Computed values

Calculations on orthorhombic ZrReB$_{3}$ [No. 63] with r2SCAN meta-GGA yield a total magnetic moment per atom of 0.00 μB per atom.

Calculations on rhombohedral SrSc$_{3}$As$_{3}$ [No. 167] with r2SCAN meta-GGA yield a total magnetic moment per atom of 0.00 μB per atom.

Calculations on CoAsO4 [I41md] with r2SCAN+U yield a total magnetic moment per atom of 0.00 μB per atom.

Calculations on LiNbFe2SiP [P4/nmm] with r2SCAN meta-GGA (remark: the magnetic order is undecided) yield a total magnetic moment per atom of 0.85 μB per atom.

Calculations on hexagonal Nb$_{3}$SbS$_{6}$ [No. 189] with r2SCAN+rVV10 yield a total magnetic moment per atom of 0.00 μB per atom.

With GGA-PBEsol, we obtain for tetragonal V$_{9}$Cr$_{3}$Ni$_{4}$ [No. 111] a total magnetic moment per atom of 0.12 μB per atom.

Calculations on hexagonal CdSnAs [No. 186] with r2SCAN+rVV10 yield a total magnetic moment per atom of 0.00 μB per atom.

With HSE06 hybrid DFT, we obtain for tetragonal SrLa$_{2}$Al$_{2}$TiO$_{9}$ [No. 139] a total magnetic moment per atom of 0.00 μB per atom.

Calculations on Cr5Al2Si [I4/mcm] with r2SCAN meta-GGA yield a total magnetic moment per atom of 0.00 μB per atom.

With r2SCAN meta-GGA, we obtain for tetragonal V$_{4}$PtGa$_{3}$ [No. 115] a total magnetic moment per atom of 0.00 μB per atom.

With r2SCAN meta-GGA, we obtain for MgRu2O5 [P21/c] a total magnetic moment per atom of 0.00 μB per atom.

Calculations on rhombohedral LaAgMgSe$_{3}$ [No. 160] with r2SCAN+rVV10 yield a total magnetic moment per atom of 0.00 μB per atom.